Calculated properties

With WC, we obtain for Fe<sub>5</sub>PdNi<sub>6</sub> (space group Immm) a DOS within ~0.4 eV of E<sub>F</sub> of 0.772 states/eV per atom, a near-E<sub>F</sub> spin polarization of -47.63 % and a largest single-site spin moment (m<sub>max</sub>) of 2.750 μ_B.
With DFT-PBEsol, we obtain for TiMo2Si3Ge3 (space group C2) a volume per atom of 14 Å3/atom.
Calculations on C<sub>10</sub>H<sub>10</sub>At<sub>2</sub>N<sub>2</sub>Pd (space group C2/m) with mBEEF yield a theoretical band gap of 1.7 eV.
Calculations on CsMgP (space group P4/nmm) with DFT-HSE06 yield an elastic modulus C<sub>33</sub> of 14.82 GPa, an elastic modulus C<sub>44</sub> of 12.51 GPa, a Poisson's ratio (Hill) of 0.159, a polycrystalline longitudinal elastic wave velocity v<sub>l</sub> of 3.361 km/s, an aggregate shear-wave velocity V<sub>S</sub> of 2.139 km/s and a θ<sub>D</sub> from elastic constants of 226.5 K.
Calculations on HfZrSnSe6 (space group P3m1) with DFT-PBEsol yield a volume per atom of 24 Å3/atom.
Calculations on Rb<sub>2</sub>PdO<sub>2</sub> (space group Immm) with DFT-PBEsol yield a frequency of the lowest Γ-point optical mode (negative values denote imaginary frequencies) of 64.89 cm^-1, a relative permittivity ε<sub>r</sub> (electronic contribution, averaged over directions) of 4.638 and an orientationally averaged refractive index in the long-wavelength limit of 2.154.
Calculations on Ni<sub>2</sub>PbGa<sub>2</sub> (space group P6<sub>3</sub>/mmc) with DFT-r2SCAN yield a DOS within ~0.2 eV of E<sub>F</sub> of 0.386 states/eV per atom, an elastic modulus C<sub>11</sub> of 140.0 GPa, an elastic modulus C<sub>12</sub> of 91.45 GPa, an elastic modulus C<sub>13</sub> of 85.79 GPa, an elastic modulus C<sub>33</sub> of 162.5 GPa and an elastic modulus C<sub>44</sub> of 71.13 GPa.
With DFT-PBEsol, we obtain for TaTiNb<sub>4</sub>Ge<sub>4</sub> (space group P4/m) (under biaxial strain of +0.75% in the (110) plane) a theoretical band gap of 0.0 eV.
With PBEsol+SOC, we obtain for SnV<sub>2</sub>S<sub>5</sub>Te (space group P3m1) (under biaxial strain of +1.5% in the (0001) plane) a DOS within ~0.2 eV of E<sub>F</sub> of 0.494 states/eV per atom, a largest single-site spin moment (m<sub>max</sub>) of 0.725 μ_B and a maximum absolute site-resolved orbital moment m<sub>orb</sub> of 0.023 μ_B.
With DFT-PBEsol, we obtain for Ca<sub>3</sub>CdS<sub>4</sub> (space group Pmmm) a volume per atom of 22 Å3/atom.
Calculations on GeSnC (space group I-4m2) with DFT-PBEsol yield a formation energy per atom of 0.7 eV atom⁻¹.
With DFT-HSE06, we obtain for Mg<sub>4</sub>PdAg<sub>2</sub> (space group R-3m) a volume per atom of 19 Å3/atom.
With evGW@r2SCAN, we obtain for Mg3ZnSe3Te (space group Pm) a theoretical band gap of 3.8 eV.
Calculations on MgCdGe<sub>2</sub>As<sub>4</sub> (space group C2) (I-4 site ordering) with DFT-HSE06 yield a theoretical band gap of 1.0 eV.
Calculations on Cs<sub>2</sub>NiBr<sub>5</sub> (space group P4/mmm) with LDA+U yield a net magnetic moment μ of 0.0 μ_B/atom.
Calculations on SrNiTeO6 (space group P312) with RPA@r2SCAN yield a formation energy per atom of -1.6 eV atom⁻¹.
Calculations on Zn3SSeTe (space group Imm2) (-3% uniaxial strain along [010]) with vdW-DF yield a conduction-band effective mass of 0.13 m_e.
Calculations on Co<sub>3</sub>Ni<sub>5</sub>Ge<sub>4</sub> (space group P3m1) with SevenNet-l3i5 (machine-learned potential) yield an elastic modulus C<sub>44</sub> of 24.11 GPa, a Poisson's ratio (Hill) of 0.419, a polycrystalline longitudinal elastic wave velocity v<sub>l</sub> of 4.965 km/s, an aggregate shear-wave velocity V<sub>S</sub> of 1.851 km/s and a θ<sub>D</sub> from elastic constants of 275.2 K.
With r2SCAN+rVV10, we obtain for SnReSe<sub>4</sub> (space group P2/m) a volume per atom of 24 Å3/atom.
With DFT-PBEsol, we obtain for Ir<sub>3</sub>Ni<sub>2</sub>Cu (space group P3m1) a crystallographic density D<sub>x</sub> of 16.52 g cm⁻³, a mean nearest-neighbor separation of 2.547 Å, a unit-cell parameter a of 2.662 Å, a lattice constant c of 12.41 Å and an average of the 12 shortest interatomic distances from the Ir site of 2.635 Å.
Calculations on Ga<sub>5</sub>Al<sub>3</sub>As<sub>8</sub> (space group R3m) (R3m configuration, 12% heteroatomic pairs) with DFT-HSE06 yield a theoretical band gap of 1.7 eV.
Calculations on WCo<sub>3</sub> (space group P-6m2) with rVV10 yield a net magnetic moment μ of 1.0 μ_B/atom.
With DFT-r2SCAN, we obtain for CrTeBr (space group C2/m) a net magnetic moment μ of 1.0 μ_B/atom.
With rVV10, we obtain for TiVHf<sub>2</sub>S<sub>8</sub> (space group P-3m1) a bulk modulus K of 41 GPa.
With BEEF-vdW, we obtain for hexagonal Ge2Sb2Te5 (space group P-3m1) a volume per atom of 33 Å3/atom.
With DFT-r2SCAN, we obtain for Sn3Pb3C4Ge2 (space group Pmm2) a unit-cell parameter a of 3.843 Å, a unit-cell parameter b of 3.939 Å, a lattice constant c of 16.85 Å, a crystallographic density D<sub>x</sub> of 7.621 g cm⁻³, a mean nearest-neighbor separation of 2.356 Å and a shortest Ge–neighbor distance in the first coordination shell of 2.563 Å.
Calculations on Na<sub>2</sub>ZnCdAs<sub>2</sub> (space group P-4m2) with M06-SX yield a theoretical lowest direct band-gap energy E<sub>dir</sub> of 0.805 eV.
Calculations on Hg2Zn5S7 (space group I-4m2) (-3% biaxial strain in the (001) plane, other dimensions held) with PET-MAD-S 1.6+D3(BJ) (machine-learned potential) yield a strain-induced change in total energy of 18.96 meV atom⁻¹ and a half-trace of the in-plane stress tensor (compression negative) of -5.167 GPa.
With SevenNet-0 (machine-learned potential), we obtain for Hg8SSe7 (space group P3m1) a formation energy per atom of -0.2 eV atom⁻¹.
With DFT-HSE06, we obtain for Mg<sub>2</sub>Y<sub>6</sub>N (space group Fm-3m) a volume per atom of 27 Å3/atom.
With DFT-PBEsol, we obtain for IrNi4 (space group Immm) a unit-cell parameter a of 2.557 Å, a unit-cell parameter b of 3.510 Å, a lattice constant c of 12.51 Å, a crystallographic density D<sub>x</sub> of 12.64 g cm⁻³ and a mean nearest-neighbor separation of 2.452 Å.
With WC, we obtain for InAl5P2Bi4 (space group Cm) (remark: doubtful: it includes the strain energy of another functional's geometry) a formation energy per atom of 0.0 eV atom⁻¹.